Computed values

We ran HSE06 on ZnHg$_{2}$Te$_{3}$ in Cmc2$_{1}$ (remark: doubtful: it includes the strain energy of another functional's geometry) and found that its mixing energy relative to ZnTe and HgTe in the P63mc structure is -0.730 meV/atom.